DFT results

| Compound | Space group | Case | Functional | Remark | Formation energy [eV per atom] |
|---|---|---|---|---|---|
| ordered Hf₀.₅Zr₀.₅O₂ | #7 | - | SevenNet-l3i5 (machine-learned potential) | - | -3.45 |
| Sc₂Nb₂AuAg | #8 | - | SevenNet-0 (machine-learned potential) | - | -0.21 |
| CuAgAl₂Se₄ | #7 | m/n superlattice, m = 2, n = 2 | PBE | - | -0.61 |
| Cu₂In₅Sn | #99 | - | BLYP | - | 0.09 |
| SnSe2 | - | sheet | LDA | - | -0.27 |
| Mg3O2S | P-3m1 | - | SCAN | doubtful: it includes the strain energy of another functional's geometry | -2.38 |
| ordered SnSe₀.₅S₁.₅ | #5 | - | r²SCAN | - | -0.41 |
| ordered Si₀.₅Ge₀.₅O₂ | #216 | - | SevenNet-l3i5 (machine-learned potential) | - | -2.14 |
| ScGaO3 | R3c | - | SevenNet-l3i5 (machine-learned potential) | - | -2.65 |
| RbCuS₂ | #63 | - | PBEsol | - | -0.57 |
| V₂TaTiC₄ | #13 | m/n superlattice, m = 2, n = 2 | PBE | - | -0.65 |
| Sn₃S₂Se | #164 | - | PBE | - | -0.41 |
| AgCu₃Ni₂AlSn | #25 | m/n superlattice, m = 1, n = 1 | LDA | doubtful: it includes the strain energy of another functional's geometry | -0.10 |
| Al2Ga2P3N | Amm2 | 1 + 1 superlattice | PET-OMAD-S (machine-learned potential) | - | -0.46 |
| NbOS | - | ultrathin sheet | MACE-MPA-0 (machine-learned potential) | doubtful: it includes the strain energy of another functional's geometry | -1.50 |
| Ag₂TaNbO₆ | #148 | m/n superlattice, m = 1, n = 1 | AM05 | doubtful: it includes the strain energy of another functional's geometry | -1.94 |